Simulation summary

At the GGA-PBEsol level, oxygen at the nitrogen position (site 8 of 8) in trigonal ordered W₀.₂₅Mo₀.₇₅N in P3m1 (with 12.5% oxygen) shows a density of states N(E) averaged over approximately EF ± 0.4 eV of 0.449 states/eV per atom. At the TPSS level, trigonal Fe₆Ge₃Si₃Zr in P3m1 (remark: not the ground state) shows a density of states N(E) averaged over approximately EF ± 0.4 eV of 0.858 states/eV per atom, a degree of spin polarisation around EF of -38.99 % and a largest local magnetic moment (spin contribution) of 1.402 μ_B. At the r²SCAN level, PtCu5 in Cmmm shows a density of states N(E) averaged over approximately EF ± 0.4 eV of 0.318 states/eV per atom. According to GGA-PBEsol, indium at the hafnium position in a sheet of HfS₂Se₂Ti (with 25% indium) has a density of states N(E) averaged over approximately EF ± 0.4 eV of 0.171 states/eV per atom. According to GGA-PBE, tetragonal Co₂CuS₄ in I4₁/amd has a density of states N(E) averaged over approximately EF ± 0.4 eV of 0.455 states/eV per atom. At the LDA level, rhombohedral Co₃PtSi₄ in R3 shows a density of states N(E) averaged over approximately EF ± 0.4 eV of 0.362 states/eV per atom. At the r²SCAN level, Nb substituting for Zr in HfZrN in Pmn21 (1 in 8) shows a density of states N(E) averaged over approximately EF ± 0.4 eV of 0.399 states/eV per atom. At the r²SCAN level, cubic GaGeNb₆ in Pm-3 shows a density of states N(E) averaged over approximately EF ± 0.4 eV of 1.102 states/eV per atom and a ΔE_mix vs. Pm-3n Nb₃Ge and Pm-3n Nb₃Ga of -0.094 meV per atom. According to BLYP, Nb substituting for Al in Heusler TiAlRu2 in Fm-3m (25% Nb) (remark: doubtful) has a density of states N(E) averaged over approximately EF ± 0.4 eV of 0.404 states/eV per atom. According to PBE+D3(BJ), monoclinic MoSTe₇W₃ in Pm has a density of states N(E) averaged over approximately EF ± 0.4 eV of 0.316 states/eV per atom. At the LDA level, gold at the palladium position in cubic LiPd₂Sn in Fm-3m (1/16 substitution) shows a density of states N(E) averaged over approximately EF ± 0.4 eV of 0.403 states/eV per atom. According to LDA, sulfur at the phosphorus position (next to 1 Al, 2 B and 1 P) in monoclinic AlBP₂ in C2/m (1/24 substitution) has a density of states N(E) averaged over approximately EF ± 0.4 eV of 0.103 states/eV per atom.